First-principles data

unsupported 5-cation-layer HfO$_2$ (211) slab cleaved from the antipolar Pbca phase, indexed on a 10.0 × 5.2 × 5.0 Å cell, with 3 HF taken up on each face per 89 Å² cell by r2SCAN+rVV10 (remark: not checked against measurements) => surface formation energy (mean of both faces, relative to the crystal and free HF at 0 K) 0.44 J/m^2, total energy referenced to the bulk monoclinic (P21/c) crystal and isolated HF molecules at T = 0 K 148.0 meV per cation, bulk energy of the parent phase with respect to monoclinic P21/c bulk 24.0 meV per cation, average adsorption energy E$_{ads}$ per HF molecule, referenced to the clean slab (negative if favourable) -2.224 eV
a free-standing (100) film of 8 cation layers cut from tetragonal (P42/nmc) Hf0.5Zr0.5O2, indexed on a 3.6 × 3.6 × 5.2 Å cell, Hf and Zr in alternate planes, 1×2 cell, bare by LDA on r2SCAN+rVV10 geometries (remark: not checked against measurements; it may have no barrier to the lower form; only metastable) => surface formation energy (mean of both faces) 1.76 J/m^2, E − E(bulk monoclinic P21/c) 595.3 meV per cation, absolute value of the vacuum-level discontinuity across the film 0.35 eV
free-standing (11-20) film of 8 cation layers cut from hexagonal (P-3m1) La$_2$O$_3$, indexed on a 3.9 × 3.9 × 6.1 Å cell, with 2 H2O taken up on each face per 41 Å² cell by one-shot HSE06 on r2SCAN+rVV10 orbitals and geometries (remark: the same calculation in r2SCAN+rVV10 missed its lab check) => surface formation energy (mean of both faces, relative to the crystal and free H2O at 0 K) -0.09 J/m^2, average adsorption energy E$_{ads}$ per H$_2$O molecule, referenced to the clean slab (negative if favourable) -1.458 eV
polar o-phase (Pca21) ZrO$_2$ (010) film with 6 layers of metal ions and vacuum on both sides, polar axis c, 1×2 cell, bare by PBEsol on r2SCAN+rVV10 geometries (remark: not checked against measurements; it may have no barrier to the lower form; only metastable) => surface formation energy (mean of both faces) 1.70 J/m^2, E − E(bulk monoclinic P21/c) 525.2 meV per cation, absolute value of the vacuum-level discontinuity across the film 0.66 eV
free-standing TiO$_2$(001) thin film (rutile, P42/mnm, 10 cation layers), 2×2 cell, with 8 HF taken up on each face per 84 Å² cell by r2SCAN+rVV10 (remark: not checked against measurements) => surface formation energy (mean of both faces, relative to the crystal and free HF at 0 K) -1.04 J/m^2, average adsorption energy E$_{ads}$ per HF molecule, referenced to the clean slab (negative if favourable) -1.779 eV